{"formula": "clean Cu(111)", "case": "ordered monolayer of the thiol C6HF5S (R-SH → RS* + ½ H2, R = pentafluorophenyl), coverage 3.04 molecules nm⁻², 1 per surface cell", "xc": "r2SCAN+rVV10 on rev-vdW-DF2 geometries", "remark": "this kind of calculation missed its lab check; without the metal adatoms that real thiolates bind; such changes were mostly too negative", "work function difference (coated minus uncoated) [eV]": 0.19}
{"formula": "bare m-HfO2(-111) surface", "case": "ordered monolayer of the carboxylic acid C11H5F17O2 (R-COOH → RCOO* + H*, R = 1H,1H,2H,2H-perfluorodecyl, H* on a surface anion), coverage 2.29 molecules nm⁻², 1 per surface cell", "xc": "r2SCAN+rVV10 on rev-vdW-DF2 geometries", "remark": "this kind of calculation missed its lab check; such changes were mostly too negative", "WF shift vs. uncoated substrate (flat-band vacuum-level step) [eV]": -1.52}